According to r²SCAN, an In atom (neighbours O at 2.06, 2.07, 2.16, 2.17 and 2.25 Å; nearest metal Ga at 2.91 Å; 6.5 Å from the defect) at an O vacancy (charge +1; the missing O was bonded to 2 In and 1 Ga; nearest metals In at 2.4 Å, In at 2.5 Å, Ga at 3.1 Å, Ga at 3.1 Å and In at 3.5 Å) in amorphous InGaZnO4 with a low mass density of 5.24 g cm⁻³ (remark: a learned potential made the glass; this form is never the stable one in HSE06) has a s-channel spin population in the atom's projector augmented-wave sphere of 0.004 electrons, a p spin population ρp inside the atom's PAW sphere of 0.002 electrons and a d-orbital spin population in the atom's PAW sphere of 0.000 electrons.